crystal	system	method	remark	initial-state Ga 1s binding-energy shift (relative to its element's mean in the defect-free film) [eV]	initial-state Ga 1s binding-energy shift (relative to the same atom without the defect) [eV]
InGaZnO<sub>4</sub> in a low-density amorphous state at 4.75 g/cm³	Ga atom (with a share of the trapped electrons; neighbours O at 1.84, 1.87 and 1.90 Å; nearest metal In at 2.61 Å; 1.88 Å from the defect) at an O vacancy (charge 0; the missing O was bonded to 2 In and 1 Ga; nearest metals In at 1.5 Å, Ga at 1.9 Å, Zn at 3.0 Å, In at 3.1 Å and Ga at 3.4 Å)	r2SCAN	not checked against measurements; a learned potential made the glass; includes a lasting rearrangement of the glass; with the core hole its sign may differ	-0.04	-0.04